Computed values

CuAu-type NaBi | PBEsol with the coupling to phonons | linear specific heat coefficient: 3.17 mJ/(mol K²)
TaO2(ClO2) (Pm) | r²SCAN+rVV10 (remark: without LO-TO splitting) | ω$_{max}$(Γ): 942 cm^-1
AcSbTe3Se (P4/nmm) | r²SCAN+rVV10 | flat-surface solar absorptance: 31 % | localized surface plasmon resonance quality factor −ε$_{1}$/ε$_{2}$ at 633 nm: 1.13 | reflectance at 633 nm: 72 %
alpha-alumina | HSE06, on the structure from r²SCAN | optical dielectric constant ε$_{∞}$ calculated with HSE06: 3.05; vs expt.: electronic permittivity 3.1 (single crystal, 300 K)
In(SH)S (P3m1) | r2SCAN meta-GGA | heat of formation: -0.5 eV atom⁻¹
PtK₂RbGe₄ (Pmmn) | r²SCAN+rVV10 | heat of formation: -0.3 eV atom⁻¹
Ca2SnGeO6 (Fm-3m) | r2SCAN meta-GGA | magnetic moment per atom: 0.0 Bohr magnetons per atom
SnAsBr (P3m1) | r²SCAN+rVV10 | crystal density: 4.77 g cm⁻³ | energy above the lowest-energy combination of other phases: 105 meV atom⁻¹ | atomisation energy per atom: 3.02 eV atom⁻¹